{"compound": "Ti2MoAu", "space_group": "Fm-3m", "method": "HSE06", "remark": "without LO-TO splitting", "highest-frequency Γ mode without LO–TO splitting [1/cm]": 244}